First-principles data

The Si–Al complex (Si_Zr–Al_Zr) in monoclinic zirconia in P21/c, no. 14 (charge 0, spin 1/2, about C1 symmetry, nucleus: O with 1 O at 2.12 Å and 3 Zr at 2.16 to 2.22 Å, with the most spin) was studied in DD-PBE0 on HSE06 geometries (remark: a lower, rearranged state exists), where its ¹⁷O hyperfine coupling (Axx + Ayy + Azz)/3 equals -77.9 MHz, its electron–nuclear dipolar coupling constant T for ¹⁷O (A∥ = A_iso + 2T) equals -89.9 MHz, its ¹⁷O quadrupole coupling constant equals -7.98 MHz and its spin-up minus spin-down electron count in the atom's Voronoi cell equals 0.559 electrons.